Computed values

compound, space group, case, functional, result
tetragonal Co₄Fe₅Mn, P4/mmm, -, DFT (PBEsol), volumetric mass density 8.674 g cm⁻³; mean distance to the closest neighbouring atom 2.416 Å; lattice constant a 2.793 Å; unit-cell parameter c 13.99 Å; average distance from the Mn site to its 12 nearest neighbors 2.538 Å
orthorhombic ordered Mg₀.₅Zn₀.₅F₂, Cmmm, (001) plane strained biaxially by -1.5%, DFT-LDA, E_strained − E_unstrained 3.188 meV atom⁻¹
orthorhombic iron monoantimonide (FeSb), Cmcm, "+1% (001) biaxial strain, out-of-plane dimension fixed", rSCAN, DOS near E_F (about ±0.4 eV) 0.687 states/eV per atom; largest local spin magnetic moment μ_spin 2.206 μ_B
orthorhombic Ni₆Pd, Immm, (010) plane strained biaxially by +1.6%, DFT (PBEsol), lattice constant a 2.568 Å; unit-cell parameter b 3.385 Å; unit-cell parameter c 17.96 Å; volumetric mass density 9.752 g cm⁻³; mean distance to the closest neighbouring atom 2.459 Å; minimum first-shell distance around Ni 2.440 Å
orthorhombic B₄CdCo₄Pb, Cmmm, -, PET-OMat-S (machine-learned potential), lowest Γ-point phonon frequency excluding acoustic modes (imaginary reported as negative) -33.89 cm-1
Sc2TaBiN4, P-6m2, -, DFT (PBE), lattice constant a 3.188 Å; unit-cell parameter c 11.24 Å; volumetric mass density 8.996 g cm⁻³; mean distance to the closest neighbouring atom 2.262 Å; minimum first-shell distance around Ta 2.250 Å; maximum first-shell bond length around tantalum 2.250 Å
zirconium(IV) sulfide (ZrS₂), -, two-dimensional structure, HSE06@PBE, calculated band gap 2.21 eV
cubic Ce₃Tl, Pm3̄m, -, r2SCAN meta-GGA, net magnetic moment μ 1.21 μB per atom